amorphous oxide of In and Ga in the atomic ratio 1:2, O atom (bonded to 2 In and 1 Ga; 3.01 Å from the defect) at an O vacancy holding one H (charge -1; as H on metal; the missing O was bonded to 1 In and 2 Ga; nearest metals Ga at 1.6 Å, In at 1.7 Å, Ga at 2.1 Å, Ga at 3.2 Å and Ga at 3.8 Å) by r2SCAN meta-GGA (remark: such values missed their lab check; a learned potential made the glass; metals trap two of the electrons, and in HSE06 such forms are almost never as stable as charge +1) -> ¹⁷O quadrupolar coupling constant C_Q 5.50 MHz, EFG asymmetry parameter η 0.11
diplatinum silicide [#139], freestanding 1.89 nm (001) film, atomic layers: 13, termination: Si on both faces by PBEsol on rescaled r²SCAN geometries (remark: not checked against measurements) -> energy per atom relative to the bulk crystal at 0 K (excess atoms referenced to diamond-structure Si) 0.115 eV atom⁻¹, surface energy per nominal area at 0 K (excess atoms referenced to diamond-cubic Si) 1.13 J/m2
silicon [#227], Pt_Si at the vacancy-type Frank partial, Burgers vector 1/3⟨111⟩, line along ⟨110⟩, fault plane (111), core structure: 5/7 ring, with every atom fourfold, one defect per 15.4 Å of line by HSE06 on r²SCAN geometries (remark: the same calculation in r2SCAN missed its lab check) -> segregation energy to the dislocation for charge state 0, sign chosen so that positive means attraction 1.68 eV, segregation energy to the dislocation for charge state -1, sign chosen so that positive means attraction 1.86 eV
Pt_Ti in a-Ti35Al15N50, mean across local environments, one per site by r2SCAN meta-GGA (remark: not checked against measurements; a learned potential made the glass) -> substitution energy relative to bulk Pt and bulk Ti 3.11 eV
aqueous oxidation of the Ge-Si bond of Ge(OH)-Si at a corner of a ten-atom cage cut from silicon and capped with H, as on a (111) face, with Si elsewhere (a cluster model of SiGe) by peracetic acid, 3 more waters included explicitly, 1 mol dm⁻³ etchant, oxidation proceeds stepwise by LC-ωPBE-D3(BJ)/SMD//B3LYP-D4 (remark: this method missed its lab check) -> Gibbs free energy of association of the separated reactants into the reactant complex at 25 °C 9.3 kJ mol⁻¹, activation free energy from the separated reactants to the first transition state (Si–O bond formation) at 25 °C 80.0 kJ mol⁻¹, intermediate Gibbs free energy w.r.t. reactants at infinite separation (unbroken bond, 25 °C) 65.8 kJ mol⁻¹, Gibbs energy of the second transition state relative to the separated reactants (Ge-O forms, Ge-Si breaks and O-O breaks, 25 °C) 98.9 kJ/mol, G(product complex) − G(separated reactants) at 25 °C -406.2 kJ mol⁻¹
ClF3* on bixbyite In2O3(111) fluorinated with 3.4 bridging F per nm², molecularly adsorbed at 0.56 per nm² by ωB97M-V//r²SCAN+rVV10 (remark: not checked against measurements; partly dissociated, with a bond stretched by over 18%; at best metastable, as a reacted form is lower in r2SCAN+rVV10) -> adsorption energy, negative when adsorption is favourable -1.13 eV
the aqueous cleavage of the Sn-O bond of Sn(OH)3-OSn(OH)3 (a cluster model of SnO2) by HF2⁻, 3 further explicit waters, etchant at 1 mol/L, a path on which the metal first binds the new group by LC-ωPBE-D3(BJ)/SMD//B3LYP-D4 (remark: this method missed its lab check; the metal has fewer neighbors than in many solids, so may react far more easily than its film; the metal may hold too few waters; ωB97M-V's barriers on metals are below measured ones; forms with a further bridge, which can be much lower, were left out) -> largest free energy barrier at 25 °C measured from the reactants or any preceding minimum 56.4 kJ mol⁻¹, per-bond log10 TST rate (rate in s⁻¹) for 1 M etchant at T = 25 °C 2.9
amorphous oxide of In and Zn in the atomic ratio 2:1, O atom (bonded to 4 In; 3.28 Å from the defect) at an O vacancy with one H 3.7 Å away (charge -1; as H on metal; the missing O was bonded to 1 In and 2 Zn; the metals nearest to the vacant site are Zn at 1.7 Å, In at 1.8 Å, Zn at 1.8 Å, Zn at 3.0 Å and In at 3.4 Å) by r2SCAN meta-GGA (remark: such values missed their lab check; a learned potential made the glass; it may ionize in a larger cell; metals trap two of the electrons, and in HSE06 such forms are almost never as stable as charge +1) -> ¹⁷O quadrupolar coupling constant C_Q -2.32 MHz, EFG asymmetry parameter η 0.54
OH-terminated anatase TiO2(001) (4.7 terminal OH nm⁻²), surface O atom (bonded to Ti, and to Ti of the adsorbate; accepting an H bond from O; 0.1 Å above the adsorbate-free surface's top heavy atom) beside the adsorbed product of the step O-H* + Ti(C5Me5)(OMe)3 → O-Ti(C5Me5)(OMe)2* + MeOH, surface concentration Γ = 0.78 nm⁻² by r²SCAN ΔSCF on r²SCAN+rVV10 geometries (remark: its lab check passed, but had no case like this; the real surface's full reconstruction is left out; the product may have lower forms) -> O 1s core ionization energy (relative to the vacuum level of the surface with no adsorbate, calibrated using one experimental peak) 535.64 eV, ΔE_B(O 1s) relative to the substrate line -0.01 eV, initial-state contribution to the substrate-referenced oxygen 1s binding-energy shift -0.24 eV, ΔBE_final(O 1s) vs. substrate peak 0.23 eV
magnesium oxide, boron–nitrogen defect pair (BMg–NO), charge -2, atom: B with 1 N at 1.34 Å and 4 Mg at 2.50 to 2.51 Å, part of the defect by r2SCAN meta-GGA -> ground-state Bader charge of B 0.76 e
monoclinic zirconium dioxide [#14], chromium replacing zirconium (CrZr), q = +1, S = 1/2, approximately C1 symmetry by r²SCAN on HSE06 geometries -> total spin-up minus spin-down population of the Cr atoms 1.13 electrons, total spin-up minus spin-down population of the O atoms -0.15 electrons, total spin-up minus spin-down population of the Zr atoms 0.02 electrons
Nb(CH3O)Cl4 + CH3OH → Nb(CH3O)2Cl3 + HCl (gas-phase protonolysis) by ωB97M-V//ωB97X-D3(BJ) (remark: this method missed its lab check on activation energies) -> H(TS) − H(separated reactants) at 298 K on the singlet (S = 0) surface -11.4 kJ mol⁻¹
zinc oxide, cobalt replacing zinc (CoZn), charge q = 0, 2S = 3, n_def = 1×10²⁰ cm⁻³, direction-averaged by PBEsol (partly with r²SCAN force constants) + T-matrix and Boltzmann transport (remark: the same calculation in r2SCAN missed its lab check; leaves out scattering by the defect's spin or reorientation; the change in the bonds probably reaches beyond the atoms calculated; sensitive to a small gap between the defect's levels) -> relative decrease in lattice thermal conductivity κ_L at 300 K 3.0 %, 1/κ_defective − 1/κ_pristine at 300 K 0.67 m K/kW
(Mg, Ge) co-doped layered hexagonal AlN with 12.5% Mg and 12.5% Ge on the cation sites, layers held flat, stress-free, Al36Mg6Ge6N48 SQS supercell, one configuration by DFT-LDA (remark: the same calculation in HSE06 missed its lab check) -> calculated E_g (counting any defect levels) 2.08 eV
an O vacancy with added 2 H near the interface of SiO2 on Si0.75Ge0.25(001) strained to Si, 0.3 Å into the Si0.75Ge0.25 from interface 1 by HSE06 hybrid DFT (remark: one site in one model; this method missed its lab check) -> isotropic 29Si hyperfine splitting constant of the atom bearing the most spin density, in the +1 charge state -324.5 MHz
wurtzite-type GaN with zinc substituted on 12.5% and germanium on 12.5% of the cation sites, stress-free, Ga36Zn6Ge6N48 SQS supercell, one configuration by r²SCAN+rVV10 (remark: the same calculation in HSE06 missed its lab check) -> calculated E_g (counting any defect levels) 1.31 eV
CeF2(H2O)6+ + F- = CeF3(H2O)4 + 2 H2O (aqueous) by PBE0-D3(BJ)/SMD//B3LYP-D4 with 12 explicit outer waters (remark: the same calculation in ωB97M-V/SMD missed its lab check; the method's mean absolute error on like measurements is 3.3 log units) -> log K for binding at 25 °C 0.9
the transition state of the gas-phase protolysis MoOCl4 + CH3SH → MoO(CH3S)Cl3 + HCl, singlet path by ωB97X-D3(BJ) -> absolute value of the imaginary frequency 666 cm^-1, q_Hirshfeld (first reactant fragment) -0.09 e
Cl diffusion along the Σ5 (210)[001] symmetric tilt grain boundary in fcc Ir by r2SCAN meta-GGA (remark: this method missed its lab check) -> ΔE_seg (reference: most stable solute site in bulk Ir, negative = segregation favored) -2.05 eV
gallium arsenide [#216], Ni in an interstitial site at the As core of the sessile vacancy-type Frank partial, 1/3⟨111⟩ partial dislocation, line along ⟨110⟩, fault in the (111) plane, core configuration of lowest energy found, periodic images of the defect 16.0 Å apart along the line by r2SCAN meta-GGA (remark: not checked against measurements) -> charge transition level ε(+1/0) in the bulk, relative to the VBM 0.17 eV
bare Cu(100), band of the symmetric C-H stretch of CH3 bonded to N (2 modes per cell) at the reacting site after the step SiMe3(NMe2) → SiMe3* + NMe2*, 1.0 nm² cell by GGA-PBEsol (remark: the product may have lower forms) -> average length of the stretching bonds 1.115 Å
(Ge)(O)(Si)Si dangling-bond center, with the DB on the central Si, near the SiO2/Si0.5Ge0.5(001) interface (Si0.5Ge0.5 coherently strained to Si), 0.7 Å into the Si0.5Ge0.5 from interface 2, total charge 0, reaction: Si-H → bare Si + H on a nearby anion by HISS + transition-state theory with a kT/h prefactor (remark: one path at one site in one model; the same calculation in HSE06 missed its lab check) -> log10 of the ZPE-corrected forward rate constant in s⁻¹ at 125 °C -30.1, log10 of the ZPE-corrected forward rate constant in s⁻¹ at 400 °C -12.3, common logarithm of the zero-point-corrected back-reaction rate in s⁻¹ at 125 °C 5.9, common logarithm of the zero-point-corrected back-reaction rate in s⁻¹ at 400 °C 9.0
amorphous ZrO2 film on amorphous Al2O3, O atom (bonded to 3 Zr at 2.12 to 2.26 Å; 4.5 Å from the defect's centre; 3.6 Å into the amorphous ZrO2 from the other interface) at an O vacancy (charge +2; 4.1 Å into the amorphous ZrO2 from the interface) in a stack by HSE06 ΔSCF (remark: atoms' shifts narrowly missed their lab check; one small model of the interface; includes a wider rearrangement of the stack) -> O 1s binding energy shift relative to the average inside the defect-free amorphous ZrO2 0.07 eV
gas-phase protolysis Pt(CH3)(cod)I + HI → Pt(cod)I2 + CH4, cod: 1,5-cyclooctadiene by r²SCAN-D4//ωB97X-D3(BJ) (remark: the same calculation in ωB97M-V missed its lab check on transition metals' reaction enthalpies) -> Δ_rH(298 K) -123.4 kJ mol⁻¹
Nb(CH3)3Cl2···SiCl2 reactant complex on the gas-phase insertion pathway to Nb(SiCl2CH3)(CH3)2Cl2, multiplicity = 1 by PBE0-D3(BJ)//ωB97X-D3(BJ) (remark: not checked against measurements) -> ΔH(298 K) relative to separated reactants -23.5 kJ mol⁻¹
Ti(C6H6)2/SiH2I2 thermal ALD process for TiSi2 on Si-terminated C49 TiSi2(021) (a < c < b setting), doses: 10 Pa for 2 s then 100 Pa for 10 s, with 5 s purges by a mean-field microkinetic model on rev-vdW-DF2 (worse than guessing on published processes) (remark: this model missed its lab check; growth from the precursor alone may be false; the model has no sink for the precursor's carbon, so any that stays limits growth; some by-products' volatility is assumed; no growth of TiSi2, with solid C favoured; that may be false, as this functional puts deposition too far uphill; the lack of growth may be false, as a ligand can't leave in the model) -> net growth per cycle (GPC) of Si at 100 °C 0.00 atoms/nm², net growth per cycle (GPC) of Ti at 100 °C 0.00 atoms/nm², net growth per cycle (GPC) of Si at 200 °C 0.00 atoms/nm², net growth per cycle (GPC) of Ti at 200 °C 0.00 atoms/nm², net growth per cycle (GPC) of Si at 300 °C 0.00 atoms/nm², net growth per cycle (GPC) of Ti at 300 °C 0.00 atoms/nm²
borosilicate glass (4 B : 15 Si) with a single Rh interstitial, q = 0, ensemble mean over amorphous models, lowest-energy site in each by r2SCAN meta-GGA (remark: not checked against measurements; the glass is a bond-switching model) -> E_sol (ref. bulk Rh) 3.90 eV, solution energy relative to an isolated Rh atom -1.51 eV
Ti5Si3 [P63/mcm], Cl trapped at a vacancy of Ti, the lowest of the inequivalent Ti sites, Cl next to 5 Ti, including the vacancy's formation, Cl taken from HCl with release of H2, removed Ti referred to the pure element by r2SCAN meta-GGA (remark: not checked against measurements; a site further from the vacancy may bind it more) -> heat of solution without zero-point correction 2.08 eV, E_sol (with ZPE) 2.08 eV
an extra Mo atom in amorphous Al3O3N, charge +4, mean over cells' lowest sites by r2SCAN meta-GGA (remark: this method missed its lab check; a learned potential made the glass) -> distance from Mo to its nearest neighbor 1.90 Å
amorphous multicomponent oxide with In, Ga and Zn cations in a mole ratio of 3:2:1, O atom (bonded to 2 In and 2 Zn; 3.30 Å from the defect) at interstitial H (charge -1; as a hydroxyl; nearest metals In at 2.6 Å, Zn at 2.6 Å, In at 2.7 Å, Ga at 2.8 Å and Ga at 3.0 Å) by r2SCAN meta-GGA (remark: not checked against measurements; a learned potential made the glass; it may ionize in a larger cell; metals trap two of the electrons, and in HSE06 such forms are almost never as stable as charge +1; without the cell's charged background, about 0.2 eV higher per unit of positive charge; with the core hole its sign may differ) -> O 1s binding energy shift without final-state effects, relative to the O average in the defect-free film -0.55 eV, change in the atom's initial-state O 1s binding energy on introducing the defect -0.23 eV
gaseous Sn(OH)(iPr-amd), name: (N,N'-diisopropylacetamidinato)(hydroxo)tin by ωB97M-V//ωB97X-D3(BJ) (remark: not checked against measurements) -> vertical ionization energy 7.72 eV, adiabatic ionization potential 7.26 eV
amorphous oxide of Ga and Zn in the atomic ratio 5:1, O atom (bonded to 3 Ga; 2.60 Å from the defect) at interstitial H (charge +1; as a hydroxyl; nearest metals Ga at 2.3 Å, Ga at 2.3 Å, Ga at 2.5 Å, Ga at 3.3 Å and Ga at 3.3 Å) by HSE06 on r²SCAN geometries (remark: such values missed their lab check; a learned potential made the glass) -> ¹⁷O quadrupolar coupling constant C_Q 6.09 MHz